First-principles data

Crystal  Symmetry  Case  Functional  Remark  Result
baddeleyite-type HfO2  -  In_Hf–Ta_Hf center, ground-state configuration in each charge state  HSE  the supercell may bias an open shell's anisotropy; not checked against measurements  rate of change of the formation energy with equibiaxial tensile strain in (001), charge -1, Fermi level at the top of the valence band -28 meV/%; dE^f/dε under [100] uniaxial tension, charge state -1, EF = EV -47 meV/%
cubic OsAl  No. 221  Cu diffusion by exchange with a vacancy, Al-site substitutional–vacancy pair, vacancy also on the Al site  r²SCAN  not checked against measurements; an upper bound; a lower path may be missing; activation energies built on it missed their lab check  migration barrier in all three dimensions 3.44 eV; highest saddle-point energy for solute jumps, relative to the most stable solute–vacancy pair 1.33 eV
amorphous In-Ga-Zn-O (In:Ga:Zn = 4:1:1)  -  mean spectrum of 8 random O atoms, defect-free, melt-quenched sample 5, broadened by 1 eV, energy scale aligned to the experimental peak of ZnO  LAK with a full core hole on r²SCAN geometries  such values missed their lab check; a learned potential made the glass  E_onset (O K-edge, σ = 0.25 Mb) 531.60 eV; O K-edge XAS centroid (528–548 eV) 538.30 eV; location of the 1st of 2 maxima in the O K-edge absorption cross-section 533.6 eV; hν at the 2nd of 2 O K-edge absorption maxima 539.0 eV
W at one N site 2.1 Å deep in the TiN(100) slab  -  structural relaxation displaces tungsten from the site  rev-vdW-DF2  run without spin, though it may be magnetic; metastable, as a structure with a displaced host atom lies over 1 eV lower  Δz of W from the topmost clean-surface atoms (positive outward) -2.52 Å; displacement Δr of W from its nominal lattice site 0.82 Å; d_min(W–Ti) 2.23 Å; d_min(W–N) 2.32 Å; atoms-in-molecules (AIM) charge of tungsten -0.48 e; maximum host-atom displacement 0.55 Å
h-BN  P63/mmc  O on N's site next to a vacancy of B, at the measured lattice, charge 0, spin 1, about C2v symmetry, nucleus: B with 3 N at 1.44 to 1.45 Å, 3.7 Å from the atom with the most spin, mean of 2 alike, the higher in isotropic coupling's size of 2 such  r²SCAN on HSE06 geometries  -  CQ(¹¹B) 3.72 MHz; ∫(ρ↑ − ρ↓) dV over the atom's Voronoi cell 0.008 electrons
Ga(CH3)3 + PH3 → Ga(CH3)2(PH2) + CH4 (gas-phase protonolysis)  -  -  ωB97M-V//ωB97X-D3(BJ)  -  molar reaction enthalpy ΔrH at T = 298 K -57.9 kJ/mol; ΔG of reaction at 100 °C and 1 bar -58.4 kJ/mol; ΔG of reaction at 200 °C and 1 bar -58.8 kJ/mol; ΔG of reaction at 300 °C and 1 bar -59.2 kJ/mol; ΔG of reaction at 400 °C and 1 bar -59.5 kJ/mol
gas-phase dissociation BMe2(OtBu) → BMe2 + OtBu  -  -  CCSD(T)//ωB97X-D3(BJ)  not checked against measurements  bond dissociation energy (BDE) at 0 K 5.86 eV
α-cristobalite SiO2(101) surface with 2.4 OSi(CH3)3 and 2.4 OH groups per nm²  -  C atom (in a molecule with no bond to the surface; bonded to 3 H and C; C-C 1.54 Å; one of 5 alike) of intact adsorbed 2,2,6,6-tetramethyl-3,5-heptanedione (enol), θ = 0.61 nm⁻²  PBEsol ΔSCF on r²SCAN+rVV10 geometries  its lab check passed, but had no case like this; one of several forms of this termination  binding energy Eb of the carbon 1s level with respect to the vacuum level of the surface without adsorbates (calibrated to one measured line) 290.13 eV
La_Ta substitution in the TiN(001)/amorphous Ta2O5/TiN(001) sandwich containing 5.2 extra O per nm²  -  2.9 Å from the outermost electrode layer at interface 1, site with 1 N + 6 O nearest neighbours, areal density 8.6×10¹³ cm⁻²  LAK  one site in one model; includes a wider rearrangement of the stack; another form of the defect shifts it differently; only its sign was checked against measurements  change in electron barrier height, ΔΦB,n (positive = higher EWF) 0.04 eV
MoCp2Cl2 adsorbed on Mo(110) precovered with 1.7 (Cp) per nm²  -  1.75 nm² cell  rev-vdW-DF2  an adsorbed state may be short-lived  longest intra-adsorbate Mo-Cl bond length 2.62 Å
the product complex of the gas-phase silylation GaF3 + Si2Cl6 → Ga(SiCl3)F2 + SiCl3F  -  singlet  ωB97X-D3(BJ)  -  r_Si–F (bond formed during the reaction) 1.62 Å; Mayer bond index of the Si-F bond that the reaction creates 0.99
reduced-density amorphous InGaZnO4 (ρ = 4.75 g cm⁻³)  -  O atom (of a hydroxyl; neighbours Zn at 2.01 Å (which has 4 O), Ga at 2.15 Å (5 O), In at 2.30 Å (5 O); H at 0.993 Å; 0.99 Å from the defect) at interstitial H (charge +1; as a hydroxyl; nearest metals Zn at 2.5 Å, Ga at 2.6 Å, Zn at 2.6 Å, In at 2.6 Å and In at 2.8 Å), broadened by 1 eV, energy scale aligned to the experimental peak of ZnO  r²SCAN with half a core hole  not checked against measurements; a learned potential made the glass  O K-edge σ_abs at peak 1 of 2 0.99 Mb; maximum cross-section σ_max of O K-edge absorption peak 2 of 2 1.29 Mb
zinc-blende GaP  -  H_i–H_i center, tetragonal (D2d) defect with net charge 0  RPBE at r²SCAN's lattice  -  H–H bond length at the defect (64-site supercell, single k-point) 0.755 Å
NH2/NH-terminated β-Si3N4(0001) (6.0 NH2 nm⁻², 6.0 NH nm⁻²)  -  band of the antisymmetric N-H stretch of hydrogen-bonded NH2 bonded to Si (one mode per cell) at the reacting site after the step N-H* + RuCp2 → N-Ru(C5H5)* + CpH, A_cell = 1.5 nm²  GGA-PBEsol  such values missed their lab check in r2SCAN+rVV10; the product may have lower forms  harmonic frequency 3434 1/cm
interstitial H in amorphous In-Ga-Sn-O with an In:Ga:Sn atomic ratio of 1:1:1  -  -  DD-PBE0  a learned potential made the glass; not checked against measurements; leaves out levels buried in the valence band; some of its traps are shallow in r2SCAN, and may ionise in a larger cell  site-to-site scatter (1σ) of the occupied KS defect level, charge state -1, hydroxyl and two trapped electrons 0.48 eV
Pt(CH2CHCH2)2 adsorbed on Si-terminated PtSi(011) (axes b < a < c) precovered with 3.8 CH3 per nm²  -  lateral cell area: 1.58 nm²  r²SCAN+rVV10//rev-vdW-DF2  the same calculation in rev-vdW-DF2 missed its lab check on clean surfaces; the layer rearranges into a higher form than its reference, and a lower one may exist  adsorbate binding energy (negative = attractive) -2.69 eV; adsorption energy difference from the bare surface (positive if weaker) 1.76 eV
indium zinc oxide (amorphous, 2 In per 1 Zn)  -  O atom (bonded to 3 In and 1 Zn; 3.74 Å from the defect) at an O vacancy (charge 0; the missing O was bonded to 4 In; nearest metals In at 1.7 Å, In at 2.4 Å, In at 2.5 Å, In at 2.8 Å and Zn at 3.7 Å)  r²SCAN  such values missed their lab check; a learned potential made the glass; includes a lasting rearrangement of the glass  ¹⁷O QCC (C_Q) -2.01 MHz; quadrupolar asymmetry parameter ηQ 0.78
clean (0001) surface of cobalt  -  surface Co atom (bonded to 9 Co, and to O and Cl of the adsorbate; 0.2 Å above the adsorbate-free surface's top heavy atom) beside intact adsorbed MoOCl4, θ = 1.19 nm⁻²  r²SCAN+rVV10  at best metastable, as a reacted form is lower  shortest Co–Co bond 2.43 Å; longest Co–Co bond length 2.55 Å; Co–O bond length to the adsorbate 2.06 Å; Co–Cl bond length to the adsorbate 2.47 Å
tetragonal SrTiO3  No. 140  Co_Ti, charge -1, spin 2, about C1 symmetry, nucleus: O with 1 Ti at 1.87 Å, 1 Co at 2.02 Å and 2 Sr at 2.66 to 2.67 Å, 2.02 Å from the atom with the most spin  r²SCAN on HSE06 geometries  the ground state is unsure; some of the distortion may be the host's own  nuclear quadrupole coupling constant of ¹⁷O -1.67 MHz; ∫(ρ↑ − ρ↓) dV over the atom's Voronoi cell 0.122 electrons
indium zinc oxide (amorphous, 1 In per 3 Zn)  -  O atom (neighbours Zn at 1.97 Å (which has 4 O), Zn at 2.11 Å (4 O), In at 2.18 Å (5 O), In at 2.26 Å (6 O); 2.54 Å from the defect) at interstitial H (charge -1; as H on metal; nearest metals Zn at 1.6 Å, In at 1.9 Å, Zn at 2.4 Å, Zn at 3.1 Å and Zn at 3.4 Å)  r²SCAN ΔSCF  not checked against measurements; a learned potential made the glass; usually not the lowest form at this charge; without the cell's charged background, about 0.2 eV higher per unit of positive charge  XPS chemical shift ΔEb of the O 1s level relative to its mean in the defect-free film -0.77 eV
organosilicate glass (SiCOH) with CH3/Si = 1 (Si22C22O33H66 model)  -  reaction Si-CH3 + CH3OH → Si-OCH3 + CH4 of one molecule with one Si-CH3 bond, for one representative 1.86 Å Si–C bond, attacked Si coordinated by 2 O and 2 C, leaving C by 3 H and 1 Si, at 110°, 111° and 112° to the breaking bond  transition-state theory on r²SCAN+rVV10  not checked against measurements; the glass is a bond-switching model; no tunnelling or back reaction  log10 of the pre-exponential factor in s⁻¹ at 25 °C, including the zero-point contribution 14.2; log₁₀ of the elementary-step rate constant in s⁻¹ once the molecule has reached the bond, at 400 °C -3.6; base-10 logarithm of the per-bond reaction rate in s⁻¹ under equilibrium with the gas phase (p = 1 bar, T = 400 °C) -10.1; log10 of the pre-exponential factor in s⁻¹ at 400 °C, including the zero-point contribution 13.0; log₁₀ of the elementary-step rate constant in s⁻¹ once the molecule has reached the bond, at 900 °C 3.2; base-10 logarithm of the per-bond reaction rate in s⁻¹ under equilibrium with the gas phase (p = 1 bar, T = 900 °C) -3.8
CoCp2 adsorbed on amorphous Al2O3 with 7.2 F per nm²  -  not dissociated, surface concentration 0.90E14 cm-2  ωB97M-V//r²SCAN+rVV10  not checked against measurements; one small patch, and a learned potential made the glass; the surface is metastable, as it has a lower form  electronic adsorption energy ΔE_ads, exothermic negative -1.22 eV
reaction Zr(CH3)Cp2* → ZrCp2* + CH3* on Al-terminated D023-ZrAl3(110)  -  -  RPBE//rev-vdW-DF2  this method puts whole depositions too far uphill  reaction energy with each species adsorbed separately 0.08 eV
monoclinic ZrO2  No. 14  La_Zr–Y_Zr center, charge -1, spin 1/2, about C1 symmetry, nucleus: La with 7 O at 2.26 to 2.45 Å, part of the defect, 2.31 Å from the atom with the most spin  HSE  this charge is never the stable one  ∫(ρ↑ − ρ↓) dV over the atom's Voronoi cell 0.031 electrons; s-orbital spin population in the atom's PAW sphere 0.004 electrons; net p-electron spin within the atom's projector augmented-wave sphere 0.020 electrons; d-orbital spin population in the atom's PAW sphere 0.006 electrons; f-orbital spin population in the atom's PAW sphere 0.004 electrons
gas-phase abstraction from HfF4 by SiCl3 to form HfF3 and SiCl3F  -  -  r²SCAN-D4//ωB97X-D3(BJ)  the same calculation in ωB97M-V missed its lab check on transition metals' reaction enthalpies; strong spin-orbit coupling is left out  molar reaction enthalpy ΔrH at T = 298 K 27.7 kJ/mol
gaseous Cr(CO)4(SMe2)  -  name: tetracarbonyl(dimethyl sulfide)chromium  r²SCAN-D4//ωB97X-D3(BJ)  not checked against measurements; the double hybrid and the other functionals disagree  IP_vert 7.46 eV
adsorption system of XeF2 on hydroxylated In2O3(111) (bixbyite), 3.4 bridging OH nm^-2  -  not dissociated, surface concentration 0.56E14 cm-2  HSE06-D3//r²SCAN+rVV10  not checked against measurements; at best metastable, as a reacted form is lower in r2SCAN+rVV10  electronic adsorption energy ΔE_ads, exothermic negative -0.67 eV
zinc-blende InP  No. 216  N_P–V_P center, charge 0, spin 1/2, about C1 symmetry, nucleus: In with 1 N at 2.23 Å and 3 P at 2.58 to 2.59 Å, 3.72 Å from the atom with the most spin  HSE  this charge is never the stable one; the isotropic part lacks core polarization  A(¹¹⁵In) principal value (smallest in magnitude) 169 MHz; indium-115 hyperfine tensor eigenvalue with the second-largest absolute value 171 MHz; largest-magnitude principal value of the ¹¹⁵In hyperfine tensor 196 MHz
an O vacancy with 2 N in place of 2 O beside it near the interface of amorphous ZrO2 on amorphous Al2O3  -  0.1 Å into the amorphous Al2O3 from interface 1  HSE  one site in one model; the defect moves or rebonds away from this site; this method missed its lab check  isotropic Zr-91 hyperfine coupling constant of the atom with the largest spin density, charge state -1 -300.0 MHz
hexagonal La2O3  No. 164  Ni_La, charge -2, spin 1/2, about C1 symmetry, nucleus: La with 7 O at 2.33 to 2.98 Å, 3.51 Å from the atom with the most spin, mean of 2 alike  DD-PBE0 on HSE06 geometries  hardly checked against measurements for such a metal; the isotropic part lacks core polarization  A_iso(¹³⁹La) -6.23 MHz; lanthanum-139 axial hyperfine parameter b (with A∥ = a + 2b) 0.54 MHz
monoclinic YAl3N4  No. 8  Sr_Y, ordered alloy  HSE  a further charge may be stable; not checked against measurements  maximum stable charge state 3 e; lower end of the stable charge-state range -1 e
In(CH3)2F + HF → In(CH3)F2 + CH4 (gas-phase protonolysis)  -  -  PW6B95-D3(BJ)//ωB97X-D3(BJ)  the same calculation in ωB97M-V missed its lab check on activation energies  singlet TS enthalpy relative to isolated reactants (T = 298 K) 30.8 kJ/mol